Calculated properties

r2SCAN+rVV10 predicts that polar orthorhombic (Pca21) Hf0.5Zr0.5O2 with Ti on 6.25% of the cation sites ((111) film, 0% biaxial strain, Hf15Zr15Ti2O64 SQS cell, homogeneous polarization switching with polar and spacer layers interchanged) (remark: this method missed its lab check; another path to the same state is lower; real films switch at far lower fields) has an intrinsic coercive field from the path's steepest slope (forward) of 11.5 MV/cm and an intrinsic coercive field from the path's steepest slope (backward) of 11.4 MV/cm.

DFT (r2SCAN) gives a cerium atom occupying a lead lattice site in Pb2ZrTiO6 (PZT 50/50) (R3m, #160) (substitutional site 3a, coordination number 9 with O ligands, mean bond length at the site 2.77 Å) a Bader charge of the Ce atom (defect charge +2) of 2.40 e and a Bader charge of the Ce atom (defect charge +1) of 2.17 e.

optB88-vdW//rev-vdW-DF2 gives the reaction RhCp(CO)2* + O* → Rh(CO)2* + cyclo[CH(O)CHCHCHCH]* on Rh(111) (remark: the same calculation in rev-vdW-DF2 missed its lab check; only an estimate, as no saddle converged) an activation barrier from the separately adsorbed reactants of 1.97 eV.

r2SCAN+rVV10 predicts that a rearranged form of amorphous Si3N4 with F and NH, after replacing 5.2 N per nm² by 3 F each (1.16 nm^2 surface supercell) (remark: a rebuilt layer, which a real surface needn't reach; from a provisional projection; one patch of a glass that a learned potential made) has a mean ICOHP of the intact back bonds to N before the modification (lifted surface Si bonded to 2 F of the added atoms) of -8.30 eV and a mean ICOHP of the intact back bonds to N after the modification (lifted surface Si bonded to 2 F of the added atoms) of -8.38 eV.

rev-vdW-DF2 predicts that a stack of α-In2Se3-type Ga2Se3 (fourfold side down), α-In2Se3-type Ga2Se3 (fourfold side up) and α-In2Se3-type Ga2Se3 (fourfold side up) (bottom to top) in AbBcA BaCcB CbAaC stacking (sites lettered from the bottom, anions in capitals) (remark: not checked against measurements; rough, as the gap is nearly or fully closed) has a theoretical band gap of 0.03 eV.

hybrid DFT (HSE06) gives a ruthenium interstitial defect in A-type lanthanum oxide (remark: a lower state may be missing; less sure for a partly filled d or f shell; r2SCAN misplaces the host's 4f levels; the host's gap may be too narrow; this method missed its lab check) a transition level above valence band (+1/0) of 3.83 eV and a transition level below conduction band (+1/0) of 1.45 eV.

ωB97M-V//ωB97X-D3(BJ) gives gaseous Zr(NEt2)2 (name: bis(diethylamido)zirconium) (remark: a ground state's spin is unsure; spin-contaminated) a ground-state spin multiplicity of 1.

CCSD(T)//ωB97X-D3(BJ) gives the gas-phase dissociative electron attachment e⁻ + GaF2(NH2) → GaF(NH2) + F⁻ (remark: not checked against measurements) a thermochemical threshold energy at 0 K of 2.17 eV.